Crystal; Space group; System; Method; Remark; Result
Cu2LiSi; Fm-3m, #225; -; r2SCAN; not checked against measurements; "SF, summed over both spins 33.5 Å⁻²; Fermi velocity averaged over the Fermi surface 11.2 ×10⁵ m/s; density of states at the Fermi level 0.216 states/(eV atom)"
hydrogen interstitial (H_i) in low-density amorphous InGaZnO4, density 5.53 g/cc; -; 168-atom sample no. 6; r²SCAN + transition-state theory; "a learned potential made the glass; the activation energy is too high, to judge by measurements"; "lg(D / cm² s⁻¹) at 100 °C, Fermi level at EC, with trapping at charge -1 -19.8; lg(D / cm² s⁻¹) at 200 °C, Fermi level at EC, with trapping at charge -1 -16.3; lg(D / cm² s⁻¹) at 300 °C, Fermi level at EC, with trapping at charge -1 -14.0; lg(D / cm² s⁻¹) at 400 °C, Fermi level at EC, with trapping at charge -1 -12.4"
Al3Sc(111)/α-quartz SiO2(0001) CSL heterointerface (O-terminated SiO2) with interstitial F; -; most stable interstitial site, one solute atom per 0.87 nm², matched at 3:4 surface cells, rotated by 30°, SiO2 strained by 1.7% and 1.7%; r2SCAN; "not checked against measurements; an idealized interface, with no sites tried inside the SiO2; the partner has distorted; a lower structure may exist"; E_seg relative to a bulk Al3Sc interstitial site (negative = bound) -3.63 eV
amorphous In-Ga-Zn oxide (In:Ga:Zn = 2:2:1); -; "Zn atom (neighbours O at 1.89, 1.92, 1.95 and 2.09 Å; nearest metal Ga at 2.91 Å; 2.39 Å from the defect) at interstitial H (charge +1; as a hydroxyl; nearest metals Zn at 2.4 Å, Zn at 2.6 Å, In at 2.7 Å, In at 2.7 Å and In at 2.8 Å)"; LAK on r²SCAN geometries; "such values missed their lab check; a learned potential made the glass"; "⁶⁷Zn NQCC (C_Q) 26.3 MHz; quadrupole asymmetry parameter η 0.29"
gas-phase reaction TeH(iBu) → TeH + iBu; -; -; a collision-limit estimate on r²SCAN-D4//PBE0-D3(BJ); "not checked against measurements; spin-orbit coupling is treated only roughly"; "log10 k∞ (s⁻¹), upper bound, 200 °C -3.6; log10 k∞ (s⁻¹), upper bound, 300 °C 0.2; log10 k∞ (s⁻¹), upper bound, 400 °C 2.8"
RhSi; P213, #198; freestanding 0.45-nm-diameter nanowire oriented along the [111] direction, 10 atoms per repeat, as Rh5Si5, 300 K, current along the wire; PBEsol + non-self-consistent spin-orbit coupling on rescaled r²SCAN geometries; "not checked against measurements; partly reconstructed from the ideal cut"; "ballistic conductance at E − EF = -0.2 eV 0.213 G₀; ballistic conductance at E − EF = -0.1 eV 1.23 G₀; ballistic conductance at E − EF = +0.1 eV 1.96 G₀; ballistic conductance at E − EF = +0.2 eV 2.05 G₀"
gaseous Ge(CH2tBu)Cl3⁺; -; doublet, cation of: trichloro(neopentyl)germane; ωB97X-D3(BJ); the ion is at best metastable; zero-point energy 4.175 eV
clean AlN(10-10) surface; -; "etch step *NH2 + *NH → *N + NH3(g) (NH3 forming from NH2 and a neighbouring NH; once the site has reacted with 3 HF), 0.93 nm² cell"; HSE06-D3(BJ)//r²SCAN+rVV10; "not checked against measurements; the initial surface may have a lower form"; "overall reaction energy to the desorbed products 5.01 eV; reaction energy to the adsorbed products, before desorption 2.86 eV"
CHNH(ads) → HCN(ads) + H(ads) on the Ir(111) surface; -; -; r²SCAN+rVV10//rev-vdW-DF2; the same calculation in rev-vdW-DF2 missed its lab check; activation energy from the adsorbed reactant 1.40 eV
initially clean Cu(100) after adsorption of 15.8 H atoms per nm²; -; removal of one surface atom as Cu(g), 1.01 nm² cell; r²SCAN+rVV10; "not checked against measurements; a rebuilt layer, which a real surface needn't reach; an upper bound"; energy required for removal at the least strongly held site found, any ligands being taken from the surface 3.95 eV
a-InGaZnO (In:Ga:Zn = 2:1:3); -; In atom (bonded to 6 O at 2.09 to 2.25 Å), defect-free, quenched sample 1; LAK on r²SCAN geometries; "such values missed their lab check, which had only other elements; a learned potential made the glass"; ¹¹⁵In quadrupole coupling C_Q (eQV_zz/h) -143 MHz
α-cristobalite SiO2(101) with 4.9 Q3 silanols (single Si-OH) per nm²; -; reaction O-H* + HfCp(NMe2)3 → O-Hf(NMe2)3* + CpH (first ligand exchange), 1.63 nm² cell; ωB97M-V//r²SCAN+rVV10; not checked against measurements; "adsorption energy before reaction, E(adsorbed) − E(separated) -1.10 eV; energy change from the separated reactants to the separated products, at the energetically preferred site found -0.99 eV"